Computed values

Ag1 Al4 Co2 Ir1(11-20) surface (R-3m, rhombohedral), d_slab = 10.4 Å | PBEsol | calculated bandgap: 0.00 eV
O8 W2 Zr1 (Pmn21, orthorhombic), neutral W-on-Zr antisite defect, 44 atoms per supercell, pure elements as reference | r2SCAN | E_f: 5.90 eV
Al1 Nb1 Ni2(11-20) surface (P63/mmc, hexagonal), d_slab = 10.0 Å | v2-sregTM | calculated bandgap: 0.00 eV; vs experiment: bulk Al1 Nb1 Ni2 (Heusler, Fm-3m): band gap 0 eV (a metal, no gap)
Al1 Nb1 O6 Sr2 (Fm-3m, cubic), Cr-on-Al substitution, site fraction 1/4 | HSE06 | calculated maximum gap around the Fermi energy: 3.827 eV | calculated gap between the highest occupied and lowest unoccupied levels: 3.827 eV | total magnetization of the cell: 3 μB | maximum site-projected spin moment: 2.511 μB
Ga1 Ge1 Mn1(001) surface (I4/mmm, tetragonal), d_slab = 17.2 Å | HSE06 (remark: doubtful) | work function Φ: 4.97 eV
C1 Mg2 Rh6 (Fm-3m, cubic) | r²SCAN+D3(BJ) | cell volume per atom: 13.3 A^3/atom
F6 Sr1 Zn2(010) surface (C2/m, monoclinic), d_slab = 8.0 Å | r²SCAN+SOC | surface energy γ: 0.49 J/m2
F1 Ga1 S1, Sn-on-Ga substitution in a sheet, site fraction 1/12 | PET-OMat-S (machine-learned potential) | ΔE_sub: 1.68 eV